| compound | symmetry | system | theory | remark | result |
|---|---|---|---|---|---|
| the reaction CCCH(O)O* → HCOO* + C2* on Mo(321) | - | - | rev-vdW-DF2 | - | breaking C–C bond length in the transition state 2.00 Å; magnitude of the TS imaginary frequency with the slab atoms held fixed 262 cm^-1; net Bader charge of the adsorbate at the transition state -2.56 e; ZPE correction to the forward barrier -0.05 eV |
| p(2×2)-O/Ir(111) (0.25 ML, fcc hollow) | - | I atom (in HISi; bonded to Si, and to Ir of the surface) of reacted SiH2I2 (split into HISi (on Ir and O), OH (with O from the slab, with no bond to the surface) and I (on Ir)), coverage 0.98 per nm² | PBEsol ΔSCF on r2SCAN+rVV10 geometries | not checked against measurements; other products may be lower | ΔBE(I 3d5/2) vs. I bonded to Si in SiH2I2(g) (adsorbate-free surface work function Φ added) -1.48 eV |
| amorphous form of InGaZnO4 | - | In atom (bonded to 6 O; 2.80 Å from the defect) at interstitial H (charge -1; as a hydroxyl; nearest metals Ga at 2.7 Å, In at 2.8 Å, In at 2.8 Å, Zn at 2.9 Å and In at 2.9 Å) | LAK on r2SCAN geometries | such values missed their lab check, which had only other elements; a learned potential made the glass; it may ionize in a larger cell; metals trap two of the electrons, and in HSE06 such forms are almost never as stable as charge +1 | nuclear quadrupole interaction constant C_Q(¹¹⁵In) 151 MHz |
| θ-TaN | P-6m2 | Y on Ta's site | DFT (r2SCAN) | a doubtful electronic state; not checked against measurements | minimum principal component of the elastic dipole tensor (positive = expansive) 10.5 eV; P2, elastic dipole tensor eigenvalue with P1 ≤ P2 ≤ P3 (positive for expansion) 15.1 eV; P1 (elastic dipole principal values ordered P1 ≥ P2 ≥ P3, positive for dilatation of the crystal) 15.1 eV |
| gaseous BMe(NH3) | - | name: ammine(methyl)boron | r2SCAN-D4//ωB97X-D3(BJ) | not checked against measurements | first vertical ionization energy 6.00 eV; adiabatic ionization potential 5.54 eV |
| single gas-phase pair of neutral Al and Co atoms | - | lowest electronic state found, relative to the separate atoms | scalar-relativistic MP2 | not checked against measurements | pair potential V(r) at r = 0.45 Å 950.3 eV; pair potential V(r) at r = 0.5 Å 699.5 eV; pair potential V(r) at r = 0.6 Å 403.7 eV; pair potential V(r) at r = 0.7 Å 245.6 eV; pair potential V(r) at r = 0.8 Å 147.4 eV; pair potential V(r) at r = 0.9 Å 87.18 eV |
| Ge–Ge bond cleavage by water in the Ge cluster model Ge(GeH3)3-GeH3 in the aqueous phase | - | 3 further explicit waters, in pure water, an alternative to the lowest path found, direct path with no adduct | ωB97M-V/SMD//B3LYP-D4 | this method missed its lab check; ωB97M-V's barriers for Ge and SiGe are far above those from measured etch rates | ΔG‡(25 °C, largest rise from reactants or any earlier minimum) 199.0 kJ/mol |
| H2O_ads → OH_ads + H_ads on aluminum-terminated theta-phase CuAl2(001) | - | - | harmonic transition-state theory on optB88-vdW//rev-vdW-DF2 | the same calculation in rev-vdW-DF2 missed its lab check on barriers | log10 of the rate constant of the forward reaction in s⁻¹ at 200 °C 11.1; log10 of the rate constant of the forward reaction in s⁻¹ at 300 °C 11.3; log10 of the rate constant of the forward reaction in s⁻¹ at 400 °C 11.5; log10 of the site-normalized backward rate constant in s⁻¹ at unit coverages, 300 °C 1.1; log10 γ at 300 °C, γ = reaction probability per gas-surface collision -0.1 |
| decomposition of adsorbed SiH2F2 to adsorbed SiH2F and adsorbed F on the silicon-terminated (10-11) face of hexagonal MoSi2 | - | - | harmonic transition-state theory on optB88-vdW//rev-vdW-DF2 | the same calculation in rev-vdW-DF2 missed its lab check on barriers | log10 of the rate constant of the forward reaction in s⁻¹ at 200 °C 2.3; log10 of the rate constant of the forward reaction in s⁻¹ at 300 °C 3.8; log10 of the rate constant of the forward reaction in s⁻¹ at 400 °C 4.9; log10 γ at 300 °C, γ = reaction probability per gas-surface collision -8.8 |
| the aqueous equilibrium [Cu(C2H5O7P2)(H2O)4]⁻ ⇌ [Cu(C2H5O7P2)(OH)(H2O)2]²⁻ + H2O + H⁺ | - | ligand, in any protonation state: 1-hydroxyethane-1,1-diphosphonate | r2SCAN-D4/SMD//B3LYP-D4 with no outer waters and a literature proton hydration energy | the same calculation in ωB97M-V/SMD missed its lab check; the method's mean absolute error on like measurements is 4.0 log units | acid dissociation constant (pKa) at 25 °C 5.7 |
| PtSi deposition on the Si-terminated (011) face of PtSi (indexed with b < a < c) by thermal ALD with successive exposures to PtF6, SiCl4 and H2 | - | doses: 10 Pa for 2 s then 100 Pa for 10 s then 100 Pa for 10 s, with 5 s purges | a mean-field microkinetic model on RPBE//rev-vdW-DF2 (worse than guessing on published processes) | this model missed its lab check; saturation is unsure, as dense layers rebuild the surface; no growth of PtSi; that may be false, as this functional puts deposition too far uphill; not yet steady | net areal density of Pt atoms added per cycle at 300 °C -0.0082 atoms/nm²; net areal density of Si atoms added per cycle at 300 °C -0.0083 atoms/nm² |
| gas-phase reaction SiH2(NMe2)2 + NH3 → SiH2(NH2)(NMe2) + HNMe2 | - | - | transition-state theory on r2SCAN-D4//PBE0-D3(BJ) | not checked against measurements; the barrier from the reactants' complex may be much higher | log10 k_eff (s⁻¹) per molecule at 100 Pa co-reactant pressure and 200 °C -8.8; log10 k_eff (s⁻¹) per molecule at 100 Pa co-reactant pressure and 300 °C -7.0; log10 k_eff (s⁻¹) per molecule at 100 Pa co-reactant pressure and 400 °C -5.7 |
| step in which adsorbed CH2NC and adsorbed O react to give adsorbed CHNC and adsorbed OH on Ni(111) | - | - | r2SCAN+rVV10//rev-vdW-DF2 | the same calculation in rev-vdW-DF2 missed its lab check | activation energy relative to the separately adsorbed reactants 1.25 eV |
| gas-phase dissociative ionization e⁻ + Si(OH)3(OEt) → Si(OH)2(OEt) + OH⁺ + 2 e⁻ | - | - | CCSD(T)//ωB97X-D3(BJ) | not checked against measurements | Eth (thermochemical, 0 K) 18.85 eV |
| Ir3Ge7 | Im-3m | r2SCAN structure | PBEsol + Boltzmann transport with a constant mean free path | the same calculation in r2SCAN missed its lab check | apparent carrier density 1/(e·abs(⟨RH⟩)) at 295 K 0.0964 ×10²² cm⁻³; Hall mobility per nanometre of carrier mean free path (T = 295 K) 7.45 cm² V⁻¹ s⁻¹ |
| 3C-silicon carbide | - | Ni dopant on a Si site, in its lowest form at each charge | DFT (r2SCAN) | not checked against measurements | relaxation volume at charge -1, Fermi level at the top of the valence band 2.8 Å3; charge-state -1 relaxation volume, Fermi level pinned to the conduction band edge 3.2 Å3; slope of defect formation energy vs. (001) biaxial tensile strain, charge state -1, Fermi level at VBM -53 meV/%; strain derivative of the defect formation energy under uniaxial tension along [110], charge state -1, Fermi level at the VBM -28 meV/% |